DFT results

Compound & Symmetry & Case & Functional & Remark & Result \\
\hline
Ca$_{2}$Mn$_{2}$Rh$_{2}$As$_{3}$P & C2 & - & r2SCAN & - & ΔE$_{f}$ -0.70 eV per atom \\
PbAg2BeSe4 & #82 & same cell size and shape as BeAg2GeSe4 & PET-OMat-S (machine-learned potential) & - & minimum optical phonon frequency ω$_{min}$ at the Γ point (imaginary modes negative) 10.48 1/cm \\
Sc4Ir3 & R-3m & - & r2SCAN & - & room-temperature resistivity 24.2 micro-ohm cm \\
InAlS$_{3}$ & C2/m & - & r²SCAN+D3(BJ) & without LO-TO splitting & maximum zone-center phonon frequency (no LO-TO splitting) 502 1/cm \\